DFT results

According to DFT (r2SCAN), an O vacancy defect near the interface of an amorphous SiO₂ film with a β-Ga₂O₃(010) substrate (2.4 Å into the β-Ga2O3 from interface 1, at a site bonded to 4 Ga) (remark: one site in one model; the same calculation in HSE06 missed its lab check) has a transition level above valence band of β-Ga2O3 (+2/0) of 2.42 eV.